DFT results

When Cs3Sn2I2Cl5 (space group I4/mmm) is calculated with DFT-HSE06, the computed min. direct gap is 1.79 eV, the computed SOC-corrected band gap is 1.57 eV and the computed min. direct gap (incl. SOC) is 1.57 eV.
When Cs3KCu2Cl6 (space group P-3m1) is calculated with DFT-HSE06, the computed min. direct gap is 3.71 eV and the computed SOC-corrected band gap is 3.64 eV.
We ran DFT-HSE06 on NaLaOsH6 (space group F-43m) and found that its computed min. direct gap is 3.94 eV, its computed SOC-corrected band gap is 3.46 eV and its computed min. direct gap (incl. SOC) is 3.72 eV.
We ran DFT-HSE06 on Cs$_{3}$U$_{3}$SnS$_{8}$ (cesium uranium tin sulfide) (space group R-3m, #166) and found that its computed min. direct gap is 0.88 eV.